{"formula": "NbGe2(0001) surface", "sg": "P6222, #180", "case": "9.1 Å thick film", "xc": "PBE+rVV10L", "remark": "doubtful: it includes the strain energy of another functional's geometry", "surface formation energy [J m⁻²]": 2.00}
{"formula": "Cs2GeCl6(111) surface", "sg": "Fm-3m, #225", "case": "17.1 Å thick film", "xc": "DFT (LDA)", "surface formation energy [J m⁻²]": 0.13}
{"formula": "CsMn2P2(101) surface", "sg": "I4/mmm, #139", "case": "7.4 Å thick film", "xc": "DFT-PBE", "surface formation energy [J m⁻²]": 0.75}
{"formula": "In2GaAs3(010) surface", "sg": "Cc, #9", "case": "6.3 Å thick film", "xc": "DFT-r2SCAN", "remark": "doubtful: it includes the strain energy of another functional's geometry", "surface formation energy [J m⁻²]": 0.64}
{"formula": "LiCdO2(11-20) surface", "sg": "R-3m, #166", "case": "6.4 Å thick film", "xc": "vdW-DF-C09", "remark": "doubtful: it includes the strain energy of another functional's geometry", "surface formation energy [J m⁻²]": 1.36}
{"formula": "Mn3Ni6InGa2", "sg": "P-3m1", "case": "(10-10) surface, 7.2 Å film", "xc": "PET-OMat-S (machine-learned potential)", "surface formation energy [J m⁻²]": 1.70}
{"formula": "SnGe2SSe2(11-20) surface", "sg": "P3m1, #156", "case": "7.9 Å thick film", "xc": "r2SCAN+rVV10", "remark": "doubtful: it includes the strain energy of another functional's geometry", "surface formation energy [J m⁻²]": 0.30}
{"formula": "Mg3ZnO4", "sg": "P4/mmm", "case": "(110) surface, 10.7 Å film", "xc": "MACE-MPA-0 (machine-learned potential)", "surface formation energy [J m⁻²]": 0.68}
{"formula": "AlWMo(100) surface", "sg": "I4mm, #107", "case": "8.1 Å thick film", "xc": "PET-OMat-S (machine-learned potential)", "surface formation energy [J m⁻²]": 2.77}
{"formula": "TiVSi2(100) surface", "sg": "Immm, #71", "case": "5.1 Å thick film", "xc": "DFT-PBEsol", "surface formation energy [J m⁻²]": 2.07}
{"formula": "TaNbC2(11-20) surface", "sg": "R-3m, #166", "case": "7.8 Å thick film", "xc": "MACE-MPA-0 (machine-learned potential)", "surface formation energy [J m⁻²]": 2.63}
{"formula": "GeTe(10-10) surface", "sg": "P63/mmc, #194", "case": "11.0 Å thick film", "xc": "DFT-PBEsol", "surface formation energy [J m⁻²]": 0.37}
{"formula": "NbMo", "sg": "Pm-3m", "case": "(110) surface, 11.4 Å film", "xc": "DFT-PBEsol", "remark": "doubtful: it includes the strain energy of another functional's geometry", "surface formation energy [J m⁻²]": 2.87}
{"formula": "MoAl12", "sg": "Im-3", "case": "(001) surface, 3.8 Å film", "xc": "DFT-PBEsol", "surface formation energy [J m⁻²]": 1.38}
{"formula": "MnZnTe2(10-10) surface", "sg": "P-3m1, #164", "case": "3.6 Å thick film", "xc": "MACE-MPA-0 (machine-learned potential)", "surface formation energy [J m⁻²]": 0.28}
{"formula": "CuAl2-type Ta2Ni", "sg": "I4/mcm", "case": "(101) surface, 3.8 Å film", "xc": "PET-OMat-S (machine-learned potential)", "surface formation energy [J m⁻²]": 2.67}